Calculated properties

Compound; Case; Method; Remark; Result
the gas-phase reaction SiH3OCH(CH3)2 → CH3CHCH2 + SiH3OH; -; PBE0-D3(BJ); not checked against measurements; "ΔrH(298 K) 70.0 kJ/mol; entropy change of the reaction at 298 K and 1 bar 164 J/(mol K)"
gas-phase silylation Ni(tmeda)Cl2 + Si2H6 → Ni(tmeda)(SiH3)Cl + SiH3Cl; tmeda: tetramethylethylenediamine; r2SCAN-D4//ωB97X-D3(BJ); not checked against measurements; ΔrH(298 K) 24.1 kJ/mol
reaction of ZrCl4 with Si2H6 to form Zr(SiH3)Cl3 and SiH3Cl in the gas phase; -; ωB97M-V//ωB97X-D3(BJ); not checked against measurements; "ΔrH(298 K) 106.0 kJ/mol; ΔG_rxn (100 °C, 1 bar) 99.2 kJ/mol; ΔG_rxn (200 °C, 1 bar) 98.1 kJ/mol; ΔG_rxn (300 °C, 1 bar) 97.1 kJ/mol; ΔG_rxn (400 °C, 1 bar) 96.1 kJ/mol"
reaction of TiF4 with Si2Cl6 to form Ti(SiCl3)F3 and SiCl3F in the gas phase; -; r2SCAN-D4//ωB97X-D3(BJ); not checked against measurements; ΔrH(298 K) 58.2 kJ/mol
gas-phase reaction SiI3CH2CHCH2 → SiI2CH2CHCH2 + I; -; rev-vdW-DF2//PBE0-D3(BJ); not checked against measurements; ΔrH(298 K) 274.7 kJ/mol
the gas-phase reaction Si(OMe)4 + HF → SiF(OMe)3 + MeOH; -; r2SCAN-D4//PBE0-D3(BJ); not checked against measurements; ΔH_rxn at 298 K -38.9 kJ/mol
the gas-phase reaction Si(NEt2)(OMe)3 → Si(NHEt)(OMe)3 + C2H4; -; r2SCAN-D4//PBE0-D3(BJ); not checked against measurements; ΔH_rxn at 298 K 76.7 kJ/mol
homogeneous gas reaction in which GeCl4 and SiH2Cl2 swap ligands to yield GeHCl3 and SiHCl3; -; CCSD(T)//ωB97X-D3(BJ); not checked against measurements; ΔrH(298 K) -34.0 kJ/mol
gas-phase reaction Ta(nBu)Cl4 → TaHCl4 + C4H8; C4H8: 1-butene; CCSD(T)//PBE0-D3(BJ); not checked against measurements; ΔH_rxn at 298 K 115.9 kJ/mol
protonolysis reaction Ga(CH3)3(g) + N2H4(g) → Ga(NH2NH)(CH3)2(g) + CH4(g); -; PBE0-D3(BJ)//ωB97X-D3(BJ); -; ΔrH(298 K) -63.6 kJ/mol
homogeneous gas reaction in which IrF6 and AlI3 swap ligands to yield IrF5I and AlFI2; -; CCSD(T)//ωB97X-D3(BJ); "not checked against measurements; strong spin-orbit coupling is left out"; ΔrH(298 K) -108.9 kJ/mol
gas-phase reaction P(NEtMe)3 + H2O → P(NEtMe)2(OH) + HNEtMe; -; PBE0-D3(BJ); not checked against measurements; "ΔH_rxn at 298 K -16.3 kJ/mol; ΔrS(298 K, 1 bar) 40 J/(mol K)"
the gas-phase reaction IrCp(cod) + H2 → IrH(cod) + CpH; cod: 1,5-cyclooctadiene; r2SCAN-D4//PBE0-D3(BJ); not checked against measurements; ΔH_rxn at 298 K 224.7 kJ/mol
gas-phase reaction Hf(CH3O)3Cp + Si(OH)2(OSiH3)2 → Hf(OSi(OH)(OSiH3)2)(CH3O)3 + CpH; "second reactant: a molecular model of a geminal silanol; surface modeled: silica"; r2SCAN-D4//ωB97X-D3(BJ); not checked against measurements; ΔrH(298 K) -21.0 kJ/mol
gas-phase reaction SiMe3(NHSiMe3) + HF → SiMe3F + SiMe3(NH2); -; CCSD(T)//PBE0-D3(BJ); not checked against measurements; ΔH_rxn at 298 K -76.6 kJ/mol
the gas-phase reaction Si(OH)(OtBu)3 + H2O → Si(OH)2(OtBu)2 + tBuOH; -; ωB97M(2)//PBE0-D3(BJ); not checked against measurements; ΔH_rxn at 298 K 6.2 kJ/mol
gas-phase reaction Hdmap → CH3N(CH2)CH3 + CH3CHOH; Hdmap: 1-dimethylamino-2-propanol; rev-vdW-DF2//PBE0-D3(BJ); not checked against measurements; ΔrH(298 K) 308.4 kJ/mol
bimolecular oxidative-addition reaction between MoCl4(g) and H2(g) producing MoH2Cl4(g); -; PW6B95-D3(BJ)//ωB97X-D3(BJ); the same calculation in ωB97M-V missed its lab check on transition metals' reaction enthalpies; ΔrH(298 K) 151.8 kJ/mol
gas-phase reaction Mg(NMe2)2 + NH3 → Mg(NH2)(NMe2) + HNMe2; -; ωB97M-V//PBE0-D3(BJ); not checked against measurements; "ΔH_rxn at 298 K -13.1 kJ/mol; ΔG (298 K, 1 bar) -22 kJ/mol; ΔG (500 K, 1 bar) -30 kJ/mol; ΔG (700 K, 1 bar) -38 kJ/mol"
gas-phase oxidative addition RhCp + CH3CH2I → Rh(C2H5)CpI; -; CCSD(T)//ωB97X-D3(BJ); the same calculation in ωB97M-V missed its lab check on transition metals' reaction enthalpies; ΔrH(298 K) -289.8 kJ/mol
gas-phase addition pathway from MoO2Br2 + NH3 to Mo(NH2O)(OH)Br2; -; PW6B95-D3(BJ)//ωB97X-D3(BJ); not checked against measurements; ΔrH(298 K) 178.9 kJ/mol
the gas-phase insertion NbCl5 + SiH2 → Nb(SiH2Cl)Cl4; -; ωB97M-V//ωB97X-D3(BJ); this method missed its lab check on transition metals' reaction enthalpies; "ΔrH(298 K) -227.8 kJ/mol; ΔG_rxn (100 °C, 1 bar) -171.1 kJ/mol; ΔG_rxn (200 °C, 1 bar) -155.7 kJ/mol; ΔG_rxn (300 °C, 1 bar) -140.5 kJ/mol; ΔG_rxn (400 °C, 1 bar) -125.3 kJ/mol"
gas-phase protolysis Mo(CH2CHCH2)Cp(CO)2 + HI → Mo(CH2CHCH2)I(CO)2 + CpH; -; PBE0-D3(BJ)//ωB97X-D3(BJ); the same calculation in ωB97M-V missed its lab check on transition metals' reaction enthalpies; ΔrH(298 K) 94.7 kJ/mol
protonolysis reaction CuCl(g) + HCOOH(g) → Cu(HCOO)(g) + HCl(g); -; ωB97M-V//ωB97X-D3(BJ); this method missed its lab check on transition metals' reaction enthalpies; "ΔrH(298 K) 41.7 kJ/mol; ΔG_rxn (100 °C, 1 bar) 46.0 kJ/mol; ΔG_rxn (200 °C, 1 bar) 46.9 kJ/mol; ΔG_rxn (300 °C, 1 bar) 47.7 kJ/mol; ΔG_rxn (400 °C, 1 bar) 48.5 kJ/mol"